Calculated properties

Ag at the Σ11 (332)[1-10] symmetric tilt grain boundary in fcc Cu (most stable site, one solute atom per 1.20 nm²) was studied in r²SCAN, where its d_min(Ag-Cu) at the Ag solute equals 2.58 Å, its atoms-in-molecules (AIM) charge of the Ag solute atom equals -0.12 e and its Voronoi volume of the Ag solute equals 13.9 Å3. Ag at the Cu(111)/TaN(0001) coincidence interface with Ta-terminated WC-type TaN (most stable site, one solute atom per 0.66 nm², matched at 4:3 surface cells, rotated by 30°, TaN strained by -0.6% and -0.6%) was studied in r²SCAN (remark: an idealized interface, with no sites tried inside the TaN), where its d_min(Ag-Cu) at the Ag solute equals 2.55 Å, its atoms-in-molecules (AIM) charge of the Ag solute atom equals -0.18 e and its Voronoi volume of the Ag solute equals 12.4 Å3.